Within HSE06 with spin–orbit coupling, free holes in Cd1 Mg1 S1 Se1 (space group R3m, No. 160) is found to have a highest power factor over relaxation time (with a coefficient of at least 100 microvolt per K, 600 K) of 13 ×10¹⁰ W/(m K² s). Within r2SCAN+rVV10, claudetite I (arsenic trioxide) (at 300 K) is found to have a lattice thermal conductivity (a) of 3.2 W/(m K), a lattice thermal conductivity (b) of 1.1 W/(m K) and a lattice thermal conductivity (c) of 2.4 W/(m K). the calcium bismuth oxide CaBiO3 (space group R3, No. 146) was studied in r2SCAN meta-GGA, where its non-polar reference's energy above the crystal equals 61.6 meV/atom. the silver gallium aluminum selenide Ag2GaAlSe4 (space group I-4, No. 82) was studied in r2SCAN+rVV10, where its percent change of axes for 1 percent of volume (a) equals 0.26 and its percent change of axes for 1 percent of volume (c) equals 0.47. the bismuth magnesium platinum oxide Bi2MgPtO6 (space group P21/c, No. 14) (at 300 K) was studied in r2SCAN meta-GGA, where its frequency below which heat is carried (50%) equals 41 cm-1 and its frequency below which heat is carried (90%) equals 119 cm-1. SiC (space group P3m1) was studied in r2SCAN meta-GGA, where its elastic constant (C11) equals 531 GPa, its elastic constant (C12) equals 104 GPa, its elastic constant (C13) equals 51.5 GPa, its elastic constant (C33) equals 576 GPa, its elastic constant (C44) equals 173 GPa and its elastic constant (C14) equals -33.5 GPa. PtO2N2 (space group R-3m) was studied in r2SCAN+rVV10, where its vibrational free energy (50 K) equals 84 meV/atom, its vibrational free energy (100 K) equals 81 meV/atom, its vibrational free energy (200 K) equals 68 meV/atom, its vibrational free energy (298 K) equals 47 meV/atom, its vibrational free energy (600 K) equals -51 meV/atom and its vibrational free energy (1000 K) equals -234 meV/atom. Electrons in Cu(NH3)2Br (space group C2/c) was studied in r2SCAN with spin–orbit coupling, where its highest power factor over relaxation time (300 K) equals 3.0 ×10¹⁰ W/(m K² s), its highest power factor over relaxation time (600 K) equals 8.3 ×10¹⁰ W/(m K² s) and its highest power factor over relaxation time (900 K) equals 15 ×10¹⁰ W/(m K² s).